Within RPBE, the Al-terminated θ-CuAl2(110) / about 10 Å of melt-quenched TiN / Al-terminated θ-CuAl2(110) junction (the lowest in energy of 3 small samples, listed from the bottom up, close-packed rows parallel) (remark: the same calculation in r2SCAN missed its lab check; a learned potential made the glass) is found to have a lowest unrelaxed work of separation among the cuts of 1.71 J/m2, a work of separation with relaxation, at the weakest rigid cut of 1.24 J/m2, a rigid work of separation (between the lower CuAl2 and the TiN) of 1.71 J/m² and a rigid work of separation (between the TiN and the upper CuAl2) of 1.99 J/m².
Within r2SCAN meta-GGA, an In atom (with a share of the trapped electrons; neighbours O at 2.09, 2.27, 2.28 and 2.39 Å; nearest metal Zn at 2.77 Å; 1.59 Å from the defect) at an O vacancy (charge 0; the missing O was bonded to 1 In, 1 Ga and 2 Zn; nearest metals In at 1.6 Å, Zn at 1.8 Å, Ga at 2.3 Å, Zn at 2.8 Å and Ga at 3.4 Å) in amorphous InGaZnO4 (cooled at 270 K/ps) (remark: not checked against measurements; a learned potential made the glass; with the core hole its sign may differ) is found to have an initial-state chemical shift of the In 1s binding energy from its mean in the defect-free film of 0.26 eV and an initial-state In 1s core-level shift (CLS) from the same atom's binding energy in the pristine structure of 0.06 eV.
a near-interface oxygen vacancy in the a-HfO2/a-In2O3 stack with 2 Al substituted for 2 Hf next to the vacancy (1.0 Å into the amorphous HfO2 from interface 1) was studied in HSE06 hybrid DFT (remark: one site in one model), where its net magnetic moment (spin only) in charge state 0 equals 0.00 μ_B.
the gas-phase protolysis Ni(CH2CHCH2)Cp + HI → Ni(CH2CHCH2)I + CpH was studied in PBE0-D3(BJ)//ωB97X-D3(BJ) (remark: the same calculation in ωB97M-V missed its lab check on activation energies), where its activation enthalpy ΔH‡ at 298 K for the singlet pathway from isolated reactants equals 21.2 kJ mol⁻¹.
Within r²SCAN ΔSCF on r²SCAN+rVV10 geometries, a Hf atom (in Cl3Hf; bonded to 3 Cl, and to 2 O of the surface) of the adsorbed product of the step O-H* + HfCl4 → O-HfCl3* + HCl on AlN(10-10), with one OH on each top Al and one H on each top N (coverage 1.08 per nm²) (remark: not checked against measurements; the surface is metastable, as it has a lower form; the product may have lower forms; less sure for a transition metal in a compound) is found to have a ΔE_B(Hf 4f7/2) relative to Hf bound to 4 Cl in HfCl4(g) of -2.55 eV, an initial-state Hf 4f7/2 chemical shift referenced to Hf bonded to 4 Cl atoms in the free HfCl4 molecule of -1.66 eV and a final-state term of ΔBE(Hf 4f7/2) vs. gas-phase HfCl4 (reference Hf bonded to 4 Cl) of -0.89 eV.
The reaction [C6H5N]H* + Ru(EtCp)2 → [C6H5N]Ru(EtCp)* + EtCpH (Ru(EtCp)2 = bis(ethylcyclopentadienyl)ruthenium) at a full inhibitor layer of aniline (bound by aniline → C6H6N* + ½ H2; 3.4 per nm²) on bare WC(0001), ending in W (0.88 nm² cell, gas at 10 Pa) was studied in transition-state theory on optB88-vdW//r²SCAN+rVV10 (remark: not checked against measurements; crowded by its periodic images; the product can fall back, so it assumes a further step that takes 1 s; with estimated vibrations), where its lg(r_net / s⁻¹) per site, competing pathways excluded, T = 150 °C equals -11.9, its lg(r_net / s⁻¹) per site, competing pathways excluded, T = 250 °C equals -12.1 and its lg(r_net / s⁻¹) per site, competing pathways excluded, T = 350 °C equals -12.0.
CH2NH2 adsorbed on the Si-terminated CoSi2(111) surface was studied in rev-vdW-DF2, where its closest C(ads)–Si(surf) contact equals 1.92 angstrom, its closest N(ads)–Co(surf) contact equals 2.10 angstrom, its C-H bond length of the adsorbed species equals 1.10 angstrom, its C-N bond length of the adsorbed species equals 1.49 angstrom and its N-H bond length of the adsorbed species equals 1.03 angstrom.
Au migration by the interstitial mechanism in Ti2N (P42/mnm) was studied in r2SCAN meta-GGA (remark: not checked against measurements), where its migration energy along [001] equals 0.56 eV, its migration barrier in all three dimensions equals 2.15 eV and its formation energy of the highest transition state for Au migration, referenced to bulk Au equals 5.43 eV.
Within rev-vdW-DF2//r²SCAN+rVV10, bare m-HfO2(-111) with adsorbed HBr (coverage 0.76 per nm², intact) (remark: not checked against measurements; at best metastable, as a reacted form is lower in r2SCAN+rVV10) is found to have an E_ad (negative values indicate attraction to the surface) of -0.41 eV.
Within harmonic transition-state theory on RPBE//rev-vdW-DF2, the reaction SiI3N(CH3)2* → SiI2N(CH3)2* + I* on Si-terminated NbSi2(10-12) (remark: further bonds break past the saddle) is found to have a log10 of the reverse rate constant in s⁻¹ at 300 °C, per site at unit coverages of -2.0 and a log₁₀ of the surface reaction probability per collision from the gas phase at 300 °C of -13.0.
a shorted FeCAP made of (111)-oriented Pca21 Hf0.5Zr0.5O2 and Ru(0001) electrodes (6 cation planes thick, ordered alloy, hcp Ru strained to fit the film, abrupt single-domain model, polarization counted from cubic fluorite, with Si in place of all the outermost cations at its top interface, at the top electrode) was studied in PBEsol on r²SCAN+rVV10 geometries (remark: the same calculation in r2SCAN+rVV10 missed its lab check; includes any change in the interface's bonding), where its electron barrier change ΔΦ_n upon polarization switching (away from the electrode minus toward it) equals -0.60 eV.
Within HSE06 hybrid DFT, interstitial H near the interface of Al2O3 on Si(001) (7.9 Å into the Si from interface 2, the lower (001) face of Si against Al2O3, bonded to 2 Si at charge +1, bonded to 1 Si at charge -1) (remark: one site in one model; a metastable level; this method missed its lab check) is found to have a Fermi energy relative to the Si VBM at which charge states +1 and 0 are equally stable of 0.82 eV, a trap level depth E_c − E_t for the +1/0 transition, relative to E_c of silicon of 0.31 eV, an E(+1/0) − E_V, with E_V of amorphous Al2O3 of 4.22 eV, a thermodynamic transition level (+1/0), energy below the conduction band minimum of amorphous Al2O3 of 1.22 eV, a Fermi energy relative to the Si VBM at which charge states 0 and -1 are equally stable of 0.72 eV and a trap level depth E_c − E_t for the 0/-1 transition, relative to E_c of silicon of 0.41 eV.
Within r²SCAN+rVV10, an antiparallel-stacked HfSe2 bilayer in the AbC AcB configuration (sites lettered from the bottom, anions in capitals) is found to have an interlayer distance between facing atomic planes of 3.199 angstrom, an interlayer shear frequency ω_S in the rigid-layer model of 11.6 cm^-1 and an interlayer breathing mode of rigid layers of 26.2 cm^-1.
Within DFT (PBEsol), Lu-doped wurtzite GaN with Lu on 8.33% of cation sites ((0001) film at -2% biaxial strain, one quasi-random Ga44Lu4N48 cell, single domain) (remark: the same calculation in r2SCAN+rVV10 missed its lab check) is found to have an effective thin-film piezoelectric coefficient d33,f (substrate-clamped, along the surface normal) of 1.69 pm/V.
Within transition-state theory on rev-vdW-DF2 on r²SCAN+rVV10 geometries, one Ne atom in amorphous SiBCN containing 8 atomic percent hydrogen (modeled as Si28B24N54C8H10) (remark: not checked against measurements; the glass is a bond-switching model; uncertain by an order of magnitude or more; a real film may be far more permeable; in some cells the top is approximate, as no saddle converged) is found to have a dilute-gas permeability at 25 °C (log10 of the value in mol/(m s Pa), median of 5 cells) of -23.1, a dilute-gas permeability at 200 °C (log10 of the value in mol/(m s Pa), median of 5 cells) of -19.7 and a dilute-gas permeability at 400 °C (log10 of the value in mol/(m s Pa), median of 5 cells) of -17.9.
N on O's site in monoclinic ZrO2 (P21/c) (in its lowest form at each charge) was studied in HSE06 hybrid DFT (remark: not checked against measurements), where its relaxation volume ΔV_rel of the +4 charge state, Fermi energy at the valence band edge equals 8.9 Å³ and its ΔV_rel (q = +4, E_F = E_C) equals 6.6 Å³.
P-4m2 Si3Ge with 2.5×10²⁰ Sn atoms/cm³ occupying 2.08% of the Ge positions (ordered alloy, periodic array of neutral dopants, at the undoped r2SCAN lattice, site symmetry -42m) was studied in r2SCAN meta-GGA (remark: not checked against measurements), where its mean bond distance between the tin atom and its first neighbours equals 2.532 angstrom, its distance of Sn from the ideal lattice position equals 0.00 angstrom and its mean bond distance between the atom to be replaced and its first neighbours in the perfect host crystal equals 2.396 angstrom.
Within r²SCAN-D4//PBE0-D3(BJ), the gas-phase reaction ZrCpMe3 → ZrCpMe2 + Me (remark: not checked against measurements) is found to have a bond-breaking enthalpy at 298 K of 282.9 kJ mol⁻¹.
Within CCSD(T)//ωB97X-D3(BJ), the formation of the SF4Cl⁺/F⁻ ion pair in electron collisions with free SF5Cl molecules (remark: not checked against measurements) is found to have a thermodynamic threshold (T = 0 K) of 9.92 eV.
Within HSE06 hybrid DFT, B_i in zinc-blende aluminum arsenide (charge +1) (remark: from a small supercell, whose images affect the defect strongly) is found to have an on-site IFC of B (softest axis) of 2.3 eV/Å², an on-site force constant of B along the intermediate principal axis of 2.3 eV/Å² and a largest eigenvalue of the on-site force-constant matrix of B of 36.3 eV/Å².
Within RPBE//rev-vdW-DF2, Al(CH3CH(CH2)CH3)(CH3) adsorbed on Al-terminated Al3Ta(110) (remark: the same calculation in rev-vdW-DF2 missed its lab check) is found to have a formation energy with Al(s), CH4(g) and H2(g) as reference states of 3.92 eV.
the loss of one Cl atom from adsorbed MoCl4 to the Mo(110) surface, leaving MoCl3* and Cl*, at a chlorine precoverage of 5.3 atoms per nm² (1.12 nm² cell) was studied in harmonic transition-state theory on optB88-vdW//rev-vdW-DF2 (remark: the same calculation in rev-vdW-DF2 missed its lab check on clean surfaces' barriers; the layer rearranges into a higher form than its reference, and a lower one may exist; may be too fast, as any rise to the separated fragments isn't counted; further bonds break past the saddle), where its log10 of the reactive sticking coefficient at 300 °C, neglecting site blocking by the layer equals 0.0.
Zn on La's site in hexagonal La2O3 (P-3m1) (net spin 2 μB at charge +1 and 1 μB at charge 0) was studied in HSE06 + one-dimensional multiphonon theory (remark: the same atoms are lower as another defect; the host also self-traps holes; from an extrapolated curve; such values missed their lab check badly, and real capture can be far faster), where its direct NMP hole capture cross section, 300 K, charge state 0 equals 1.1e-15 cm², its direct NMP hole capture cross section, 150 K, charge state 0 equals 1.3e-15 cm², its direct NMP hole capture cross section, 450 K, charge state 0 equals 1e-15 cm², its direct multiphonon rate coefficient for hole capture at T = 300 K into the defect with initial charge q = 0 equals 8.8e-09 cm³/s and its thermal activation energy of σ_p near 300 K, hole capture by the defect in charge state 0 equals -0.01 eV.
Within LAK, Chevrel-phase AgMo6Se8 (r2SCAN structure) is found to have a v_F (Fermi-surface average) of 1.58 ×10⁵ m/s.
the CH2CHCO/Co(0001) adsorption system was studied in r²SCAN+rVV10//rev-vdW-DF2 (remark: the same calculation in rev-vdW-DF2 missed its lab check), where its formation energy (gas-phase references: CH4, H2O, H2) equals 3.54 eV.
Within DFT-LDA, SrTiO3 (perovskite, 4 f.u. cell, 1 Ba in place of Sr) ((111) film clamped to the lattice of SrRuO3, space group Pm, pseudocubic axes a ≤ b ≤ c, single domain at 0 K and fixed strain) (remark: the same calculation in r2SCAN+rVV10 missed its lab check; a very soft mode makes the permittivity uncertain normal to the film; functionals disagree over twofold along one direction; functionals disagree on how polar it is; for one orientation of the dopants; the cell is polar, so this may be a frozen ferroelectric's response; its symmetry isn't settled; omits the quantum motion that keeps real SrTiO3 non-polar) is found to have a smallest eigenvalue of the static dielectric tensor of 378, a median eigenvalue of the static permittivity tensor ε_s of 550 and a largest principal static dielectric constant of 1900.
Within DD-PBE0 on HSE06 geometries, Cr_Ga in wurtzite gallium(III) nitride (charge 0, spin 3/2, about C1 symmetry, nucleus: Ga with 4 N at 1.94 to 1.96 Å, 3.21 Å from the atom with the most spin) (remark: the isotropic part lacks core polarization) is found to have a Fermi contact term for ⁶⁹Ga of 18.2 MHz and a dipolar hyperfine coupling T(⁶⁹Ga) (A∥ = A_iso + 2T) of 1.05 MHz.
Within r²SCAN+rVV10, an F atom (bonded to Si of the surface; the lower in binding energy of 2 such) of reacted F2 (split into 2 × F (on Si)) on Si3N4 (amorphous, 4.3 NH2 + 4.3 NH per nm²) (coverage 0.86 per nm²) (remark: one small patch, and a learned potential made the glass; the surface is metastable, as it has a lower form; other products may be lower) is found to have an adsorbate–substrate bond distance d(F–Si) of 1.61 angstrom and a z − z(top heavy atom of the adsorbate-free surface) of -0.3 angstrom.
aqueous Si(OH)3-OB(OH)3⁻ (before any attack on the bond shown by the dash) was studied in B3LYP-D4/C-PCM (remark: continuum solvation is poor at so high a charge), where its Si–O(leaving group) distance equals 1.614 angstrom.
The (111) ISF in carbon (C) (Fd-3m) (with 2×10²⁰ free electrons per cm³) was studied in r2SCAN meta-GGA, where its normal displacement across the fault (positive for expansion) equals 0.057 angstrom.
The etch step F2(g) → F (on a further Si) + F (on its neighbour Si), with the surface's Si-Si parted (the first reaction of F2 near the Si-Si dimer bond of (*Si)2(*SiH)SiH; doped with As; As in place of a subsurface Si, two bonds from the site) on Si(100)-(2×1):H with one H on each dimer atom (1.18 nm² cell) was studied in r²SCAN+rVV10 (remark: this method missed its lab check on barriers; another bond may react more easily; no saddle was found), where its activation energy from the initial state equals 0.00 eV.
Within transition-state theory on optB88-vdW//r²SCAN+rVV10, the reaction C4H4N* + H2O → pyrrole + OH* at a full inhibitor layer of pyrrole (bound by pyrrole → C4H4N* + ½ H2; 4.0 per nm²) on clean (111) surface of copper (1.48 nm² cell, gas at 10 Pa) (remark: r2SCAN+rVV10 missed its lab check on layers' densities and losses) is found to have a log10 k_r (reverse reaction, k_r in s⁻¹) at 250 °C of 12.1 and a log10 of the probability of reaction per gas-surface collision at 250 °C of -4.4.